Calculated properties

r2SCAN meta-GGA gives Gd2ZnO4 (C2/m, monoclinic) an electron effective mass along the b axis of 0.53 m_e, an electron effective mass at 6° from the c axis of 0.54 m_e and an electron mass in a direction 6° away from the perpendicular to the b–c plane of 0.62 m_e.
r2SCAN meta-GGA predicts that WPt4 (I4/m) has a C16 of -36.2 GPa.
r2SCAN meta-GGA predicts that KVP2S7 (C2, monoclinic) has an electron effective mass along [100] of 4.2 m_e and an electron effective mass along the b axis of 16 m_e.
r²SCAN shifted to the HSE06 gap gives Sr2LaNbO6 (P2_1/c, monoclinic) a RI at 589 nm (close to the ab-plane normal) of 2.05, a RI at 589 nm (vibration direction 6° from a) of 2.07 and a n (E ∥ b, λ = 589 nm) of 2.07.